1. EuTeS3 (R3c): r2SCAN+rVV10 volumetric mass density 4.49 g/cm^3, formation energy with respect to competing phases 102 meV/atom, E_coh per atom 3.77 eV per atom